| Crystal | System | Theory | Remark | O 2p contribution to the orbital occupied by the extra electron in the fragmented anion [%] | C 2p contribution to the orbital occupied by the extra electron in the fragmented anion [%] | RMS radius of the excess-electron orbital in the fragmented anion [angstrom] |
|---|---|---|---|---|---|---|
| gaseous AcOMe | name: methyl acetate | ωB97M-V//ωB97X-D3(BJ) | the ion is at best metastable | 87 | 9 | 1.3 |